We ran SevenNet-l3i5 (machine-learned potential) on tetragonal Mg$_3$WPd$_{12}$ (P4/mmm) (remark: without LO-TO splitting) and found that its highest-frequency Γ mode without LO–TO splitting is 244 cm^-1.